Calculated properties

In₄Se₃S in #6 | PET-MAD-S 1.6+D3(BJ) (machine-learned potential) | transverse elastic wave velocity in the polycrystal: 1.888 km/s | elastic Debye temperature θD: 210.7 K
Zn₅HgCd₂S₈ in #6 | Stillinger-Weber (force field) | transverse elastic wave velocity in the polycrystal: 2.624 km/s | elastic Debye temperature θD: 314.1 K
PdCoFe₁₄ in #221 | PET-OMat-S (machine-learned potential) | transverse elastic wave velocity in the polycrystal: 3.057 km/s | elastic Debye temperature θD: 444.6 K
AlGaIn₂As₂P₂ in #25 | PBE | transverse elastic wave velocity in the polycrystal: 2.793 km/s | elastic Debye temperature θD: 316.5 K